Pb2IrBiO6 (R-3, #148) was studied in PBEsol, where its bulk modulus B equals 118 GPa.

YGaN2 (P-4m2, #115) was studied in PBEsol, where its bulk modulus B equals 137 GPa.

Within PBEsol, TaZr2W2Mo (Amm2, #38) is found to have a bulk modulus B of 186 GPa.

Within PBEsol, SrScCuTe3 (P2_1/m, #11) is found to have a bulk modulus B of 42 GPa.

Ta3Ni (Pm-3n) was studied in MACE-MPA-0 (machine-learned potential), where its bulk modulus B equals 173 GPa.

Within PBEsol, Si2Te3S (C2, #5) is found to have a bulk modulus B of 18 GPa.

Within PBEsol, MgGa2Se4 (I-42m, #121) is found to have a bulk modulus B of 39 GPa.

CaInMnF6 (P312) was studied in SevenNet-l3i5 (machine-learned potential) (remark: doubtful: it relaxed to a cell whose proportions differ from the given one's by over 8%), where its bulk modulus B equals 52 GPa.

Nb2Zn (P4/nmm, #129) was studied in PBEsol, where its bulk modulus B equals 149 GPa.

Zn2GeSiP4 (I-42m, #121) was studied in PET-OMat-S (machine-learned potential), where its bulk modulus B equals 77 GPa.

Within PET-MAD-S 1.6 (machine-learned potential), GaB2P3 (Imm2, #44) is found to have a bulk modulus B of 131 GPa.

Within rVV10, Hf2PtS2Se4 (P3m1, #156) is found to have a bulk modulus B of 40 GPa.